- Hf1 Mo5 N6 (C2/m, #12): rVV10 (remark: doubtful: it includes the strain energy of another functional's geometry) formation energy -0.59 eV per atom
- YScGaN3 (P3m1): r2SCAN+D3(BJ) formation energy -1.43 eV per atom
- La1 Na1 O6 Sn2 (I-42m, #121): SevenNet-0 (machine-learned potential) formation energy -2.12 eV per atom
- As1 In3 N1 P1 (P3m1, #156): DFT (LDA) formation energy -0.07 eV per atom
- C3 Hf1 Ta1 W1 (P3m1, #156): MS2 (remark: doubtful: it includes the strain energy of another functional's geometry) formation energy -0.46 eV per atom
- Ca1 O6 Ru2 Sr1 (Fm-3m, #225): DFT-PBE formation energy -1.72 eV per atom
- Mg2 P2 Pb1 (P-4m2, #115): MACE-MPA-0 (machine-learned potential) formation energy -0.28 eV per atom
- NbTa2C2Si (P-3m1): MACE-MPA-0 (machine-learned potential) formation energy -0.45 eV per atom